HSE06 on r²SCAN+rVV10 geometries run on perovskite BaZrO3:Y,F (1 Y_Zr + 1 F_O per 8 f.u.), lowest-energy configuration found, relaxed to zero stress, space group Cm (remark: not checked against measurements) finished: computed energy gap = 4.7 eV
rev-vdW-DF2 run on MoCl5(a) → MoCl4(a) + Cl(a) on the Mo(321) surface with a preadsorbed boron density of 16.2 atoms/nm², 1.11 nm² of surface per periodic cell (remark: the search may have missed a lower arrangement of the layer) finished: Mo–Cl distance in the transition state, breaking bond = 3.38 Å, imaginary frequency of the transition state (magnitude, rigid slab) = 45 1/cm, net charge on the adsorbate at the saddle point (Bader partitioning) = -1.33 e, change in forward activation energy on including zero-point energy = -0.01 eV
RPBE on r²SCAN+rVV10 geometries run on zero-bias junction of FE Hf0.5Zr0.5O2(001) (Pca2_1) with O-terminated RuO2(100) on both sides, 8 cation planes thick, ordered alloy, rutile RuO2 strained to fit the film, abrupt single-domain model, polarization counted from cubic fluorite, with 1/2 O removed for each outermost cation at its top interface, polarized away from the top interface (remark: not checked against measurements; sensitive to spin) finished: out-of-plane electric field in the film (negative when opposite to the polarization) = -1.9 MV/cm
DD-RSH-CAM run on ordered GeSe0.25S0.75 (P-1, #2), Pb replacing Ge, ordered alloy, Wyckoff position 2i, coordinated by 3 S at an average distance of 2.44 Å finished: sole stable charge state = 0.00 e
r2SCAN run on amorphous 5:1:3 indium-gallium-zinc oxide, Zn atom (bonded to 5 O; 3.13 Å from the defect) at an O vacancy holding one H (charge -1; as H on metal; the missing O was bonded to 1 In, 1 Ga and 1 Zn; nearest metals Zn at 1.5 Å, In at 2.1 Å, Ga at 2.5 Å, Zn at 3.3 Å and Zn at 3.4 Å) (remark: not checked against measurements; a learned potential made the glass; it may ionize in a larger cell; metals trap two of the electrons, and in HSE06 such forms are almost never as stable as charge +1; without the cell's charged background, about 0.2 eV higher per unit of positive charge; with the core hole its sign may differ) finished: initial-state Zn 1s core-level binding energy shift relative to the Zn average in the defect-free film = -0.30 eV, defect-induced initial-state shift in the Zn 1s binding energy of the same atom = -0.09 eV
rev-vdW-DF2 run on otherwise H-saturated Si(110) surface, band of the Si-H stretch of SiH bonded to three Si (2 modes per cell) beside the reacting site before the step SiHCl3(g) → SiHCl2* + Cl* (at two bonded surface atoms (bare Ge and bare Ge)), cell covering 1.3 square nanometres finished: intensity-weighted average harmonic wavenumber = 2077 1/cm
rev-vdW-DF2 run on single V atom on unsupported 1H-phase TaS2 monolayer with one substitutional O at an upper-face S site, adsorbed from above (remark: the same calculation in r2SCAN+rVV10 missed its lab check) finished: height relative to the layer mid-plane (negative below) = 1.95 Å
r²SCAN+rVV10 run on Pca2₁ ZrO2 with 6.25% Ba on cation sites, compensated by vacancies on 3.12% of O sites, epitaxially strained to the (001) plane of the polar phase at +2% biaxial strain, in its own lowest-energy orientation, single Zr30Ba2O62 SQS finished: average Bader charge of Ba = 1.54 e, average Bader charge of Zr = 2.68 e, average Bader charge of O = -1.34 e
PBEsol run on single Zn atom adsorbed on monolayer 1T-ZrS2 (remark: the same calculation in r2SCAN+rVV10 missed its lab check on metal adatoms) finished: Eb of the adatom relative to the free atom (negative = bound) = -0.708 eV
optB88-vdW//rev-vdW-DF2 run on surface reaction HCl(a) → Cl(a) + H(a) over Al-terminated Al3Ti(110) precovered by Cl at 11.4 per nm², 1.4 nm² of surface per periodic cell (remark: not checked against measurements; the surface itself rearranges; the layer rearranges into a lower form than its reference; an adsorbed state may be short-lived; the layer has a lower arrangement that the search missed; may include a further rebuilding of the surface) finished: reaction energy with each species adsorbed separately = -0.77 eV
LAK on r²SCAN geometries run on amorphous ternary oxide containing gallium and zinc in a mole ratio of 5 to 1, Ga atom (with a share of the trapped electrons; neighbours O at 1.92, 1.92, 1.93 and 2.33 Å; nearest metal Ga at 2.41 Å; 1.76 Å from the defect) at an O vacancy (charge 0; the missing O was bonded to 3 Ga and 1 Zn; nearest metals Ga at 1.4 Å, Ga at 1.8 Å, Zn at 2.6 Å, Ga at 2.8 Å and Ga at 3.5 Å) (remark: such values missed their lab check; a learned potential made the glass; includes a lasting rearrangement of the glass) finished: ⁷¹Ga NMR quadrupolar coupling parameter C_Q = -20.6 MHz, EFG asymmetry parameter η = 0.53
rev-vdW-DF2 on r²SCAN+rVV10 geometries run on one Br atom on free-standing monolayer h-BN with a four-atom hole (one B and its three neighbours), where the atom lands finished: M_tot (spin) = 1 μ_B
r2SCAN run on amorphous 2:3:1 indium-gallium-zinc oxide, O atom (bonded to 1 In and 3 Ga; 2.93 Å from the defect) at interstitial H (charge -1; as H on metal; nearest metals Ga at 1.7 Å, In at 2.2 Å, Ga at 2.8 Å, Zn at 2.9 Å and In at 3.0 Å) (remark: not checked against measurements; a learned potential made the glass; usually not the lowest form at this charge; includes a lasting rearrangement of the glass; without the cell's charged background, about 0.2 eV higher per unit of positive charge; with the core hole its sign may differ) finished: initial-state O 1s core-level binding energy shift relative to the O average in the defect-free film = 0.32 eV, defect-induced initial-state shift in the O 1s binding energy of the same atom = 0.11 eV
HSE06 on r²SCAN geometries run on amorphous In-Ga-Zn oxide (In:Ga:Zn = 4:1:1), H atom (neighbours In at 1.80 Å (which has 5 O), In at 2.22 Å (4 O); nearest O at 2.48 and 2.70 Å; H at 2.28 Å) at an O vacancy holding two H (charge 0; as two H on metals; the missing O was bonded to 4 In; nearest metals In at 2.1 Å, In at 2.2 Å, In at 2.3 Å, In at 2.4 Å and Ga at 3.2 Å) (remark: such values missed their lab check, which had only other elements; a learned potential made the glass) finished: ²H C_Q = 0.055 MHz, EFG asymmetry parameter η = 0.24
DD-r²SCAN run on wurtzite ZnO (P63mc), Pt on Zn's site, in its lowest form at each charge (remark: the spin is unsure; not checked against measurements) finished: minimum principal component of the elastic dipole tensor for q = 0 (positive = expansive) = 1.2 eV, median of the three elastic dipole tensor eigenvalues for the defect with charge 0 (positive when the crystal tends to expand) = 7.9 eV, P1 in the 0 charge state (elastic dipole principal values ordered P1 ≥ P2 ≥ P3, positive for dilatation of the crystal) = 15.2 eV
HSE06 run on polar orthorhombic HfO2 (Pca21, #29), Zr–vacancy defect pair (Zr(Hf)–V(O)), charge +1, spin 1/2, on the O site with 3 Hf at a mean 2.10 Å, about C1 symmetry, nucleus: Hf with 7 O at 2.04 to 2.26 Å, 6.43 Å from the atom with the most spin (remark: the electron may be partly the host's own; the isotropic part lacks core polarization) finished: A_iso(¹⁷⁷Hf) = 15.2 MHz, ¹⁷⁷Hf anisotropic hyperfine parameter b (A∥ = a + 2b) = 0.55 MHz
TASK run on oxygen-vacancy–sulfur complex near the interface of an amorphous HfO2 film on amorphous In3GaZn2O8, d_int = 0.5 Å (in a-In3GaZn2O8, from interface #1) (remark: one site in one model; shallow levels aren't counted; includes a wider rearrangement of the stack; a more oxidized form may be more stable; a charge that is stable in HSE06 wasn't tried in r2SCAN) finished: lowest-formation-energy charge state with the Fermi level at the valence band edge of amorphous In3GaZn2O8 = 6 e
RPBE//rev-vdW-DF2 run on SiHI2 on CoSi(100) with mixed Co/Si termination and an iPr-dad precoverage of 0.6 per nm², 1.56 nm² cell, iPr-dad: 1,4-diisopropyl-1,4-diazabutadiene (remark: the same calculation in rev-vdW-DF2 missed its lab check on clean surfaces; an adsorbed state may be short-lived; the clean surface's cell may differ in width) finished: change in adsorption energy relative to the clean surface (positive = weaker binding) = 0.22 eV
RPBE//rev-vdW-DF2 run on SiH3SiH2 adsorbed on Rh(211) precovered with 1.7 acac per nm², 1.78 nm² cell, acac: acetylacetonate (remark: the same calculation in rev-vdW-DF2 missed its lab check on clean surfaces) finished: ΔEf [SiH4(g)/H2(g) reference] = -0.83 eV
ωB97X-D3(BJ) run on metathesis reaction HfI4 + SiH2Cl2 → HfHI3 + SiHCl2I in the gas phase finished: Hf–H internuclear separation for the new bond in the first-listed product = 1.82 Å, Mayer bond order of the new Hf-H bond in the first product = 0.99, charge on Hf in the first product from Hirshfeld population analysis = 0.46 e, Si-I distance (new bond, second product) = 2.40 Å, Mayer bond order between the newly bonded Si and I atoms in the second product = 1.21, Hirshfeld atomic charge of Si in the second reaction product = 0.30 e
detailed balance with unit sticking on r²SCAN+rVV10//rev-vdW-DF2 run on CH3CH2CH2CH3 adsorbed on Al/Ru-terminated RuAl(110) (remark: the same calculation in rev-vdW-DF2 missed its lab check on binding energies; the slab's lower magnetic state isn't used) finished: log10(kd/s⁻¹) for desorption at 200 °C = 8.1, log10(kd/s⁻¹) for desorption at 300 °C = 9.4, log10(kd/s⁻¹) for desorption at 400 °C = 10.3
HSE06 ΔSCF on r²SCAN+rVV10 geometries run on (101) surface of α-cristobalite SiO2 with a single-silanol density of 4.9 nm⁻², Te atom (in C5H14OSbSiTe; bonded to Si and Sb) of the adsorbed product of the step O-Sb(OEt)2* + Te(SiMe3)2 → O-Sb(OEt)(Te(SiMe3))* + SiMe3(OEt) (earlier: Sb(OEt)3 binds at O-H and loses OEt as EtOH), adsorbate coverage of 0.61 per nm² (remark: not checked against measurements; the product may have lower forms; less sure, as electrons probably drifted into a level that the hole pulls down) finished: core-level Te 3d5/2 binding-energy shift (relative to Te bonded to 2 Si in gaseous Te(SiMe3)2) = 0.13 eV
r2SCAN run on amorphous ternary oxide containing gallium and zinc in a mole ratio of 1 to 5, O atom (bonded to 4 Zn; 3.65 Å from the defect) at interstitial H (charge +1; as a hydroxyl; nearest metals Zn at 2.5 Å, Zn at 2.6 Å, Zn at 2.6 Å, Zn at 2.7 Å and Zn at 2.7 Å) (remark: not checked against measurements; a learned potential made the glass; includes a lasting rearrangement of the glass; without the cell's charged background, about 0.2 eV higher per unit of positive charge; with the core hole its sign may differ) finished: initial-state O 1s core-level binding energy shift relative to the O average in the defect-free film = -0.10 eV, defect-induced initial-state shift in the O 1s binding energy of the same atom = 0.00 eV
r2SCAN run on antipolar orthorhombic (Pbca) HfO2 doped with 6.25 cat.% Li, charge-compensated by oxygen vacancies on 4.69% of the O sites, cell and ions relaxed to zero stress, single Hf30Li2O61 SQS cell (remark: not checked against measurements) finished: energy relative to the polar o-phase (Pca2_1) = -6.6 meV per formula unit
transition-state theory on r²SCAN+rVV10 run on glassy GeS2, one NH3 molecule, at one cell's bottleneck, in a ring of 11 Ge and 11 S atoms, centred 2.4 Å from the nearest atom of the undisturbed glass, closest contact H to S 2.24 Å (remark: not checked against measurements; a learned potential made the glass; the barrier is only a lower bound for its path; a lower path may be missing; uncertain by an order of magnitude or more; a real film may be far more permeable) finished: log₁₀ gas permeability in mol·m/(m²·s·Pa), that cell, dilute limit, 200 °C = -19.4, log₁₀ gas permeability in mol·m/(m²·s·Pa), that cell, dilute limit, 400 °C = -17.8
r2SCAN run on W (Pm-3n), Ni migration by the vacancy mechanism, on W's site, paired with a vacancy of W finished: Bader charge on Ni at the saddle point = -0.50 e, magnetic moment of Ni at the transition state = 0 μ_B, saddle-point relaxation volume = -11.2 Å3, shortest Ni–W separation in the transition-state geometry = 2.49 Å
ωB97M-V/SMD//B3LYP-D4 run on aqueous-phase scission of the gallium–nitrogen bond in Ga(OH)2(H2O)-NHGa(OH)2(H2O) (a molecular model for GaN) by HCl, 3 more waters included explicitly, 1 mol dm⁻³ etchant with its components already associated, metal first takes up the new ligand (remark: this method missed its lab check; includes the metal's uptake of water; the metal may hold too few waters; forms with a further bridge, which can be much lower, were left out) finished: free energy of the pre-reaction complex with respect to the isolated reactants at 25 °C = -35.9 kJ/mol
harmonic transition-state theory on rev-vdW-DF2 run on dissociation of adsorbed Al(CH3)2Cl into adsorbed Al(CH3)2 and Cl on CH2CHCH2-precovered Al/Ni-terminated NiAl(110) (3.2 CH2CHCH2/nm²), 0.94 nm² of surface per periodic cell (remark: this method missed its lab check on clean surfaces' barriers; the saddle has no imaginary mode on a rigid slab; may be too fast, as any rise to the separated fragments isn't counted) finished: log10 of the forward rate constant in s⁻¹ at 200 °C = 6.8, log10 of the forward rate constant in s⁻¹ at 300 °C = 7.9, log10 of the forward rate constant in s⁻¹ at 400 °C = 8.6, common logarithm of the reaction probability per surface collision from the gas phase at 300 °C, layer blocking not included = -1.7
HSE06 on r²SCAN geometries run on amorphous ternary oxide containing indium and gallium in a mole ratio of 1 to 5, O atom (bonded to 1 In and 2 Ga; 3.00 Å from the defect) at interstitial H (charge -1; as a hydroxyl; nearest metals Ga at 2.4 Å, In at 2.6 Å, Ga at 2.6 Å, Ga at 2.9 Å and In at 3.2 Å) (remark: such values missed their lab check; a learned potential made the glass; metals trap two of the electrons, and in HSE06 such forms are almost never as stable as charge +1; includes a lasting rearrangement of the glass) finished: ¹⁷O NMR quadrupolar coupling parameter C_Q = 5.77 MHz
HSE06 run on wurtzite AlN (P63mc, #186), Y–N defect pair (Y(Al)–N(i)), minimum-energy configuration at every charge state (remark: not checked against measurements) finished: minimum principal component of the elastic dipole tensor, charge state -1, Fermi level at the valence band maximum (positive for expansion) = 12.0 eV, elastic dipole P_mid (intermediate eigenvalue, positive for outward expansion of the crystal), charge -1, EF = VBM = 39.4 eV, highest principal component of the elastic dipole tensor, P_max (charge state -1, Fermi level at the valence band maximum, positive for expansion of the host) = 40.0 eV
r²SCAN+rVV10 run on clean GaAs(110), N atom (bonded to 2 C and Hf, and to Ga of the surface) of intact adsorbed HfCp(NMe2)3, adsorbate coverage of 0.74 per nm² finished: length of the shortest nitrogen–carbon bond = 1.47 Å, longest N-C bond distance = 1.48 Å, d_N-Hf = 2.30 Å, adsorbate–surface N–Ga bond length = 2.05 Å, height along the surface normal, measured from the adsorbate-free slab's topmost heavy atom = 1.7 Å
B3LYP-D4/C-PCM run on cleavage of the Zr–O bond of Zr(OH)3–OSi(OH)3, a molecular model of zirconium silicate, by HF together with H3O⁺ in water, 3 more waters included explicitly, 1 mol dm⁻³ etchant with its components already associated, metal first takes up the new ligand (remark: this method missed its lab check; the metal has fewer neighbors than in many solids, so may react far more easily than its film; the metal may hold too few waters; ωB97M-V's barriers on metals are below measured ones; forms with a further bridge, which can be much lower, were left out) finished: G(top) − G(bottom) at 25 °C for the two points that set the ωB97M-V barrier = 69.2 kJ/mol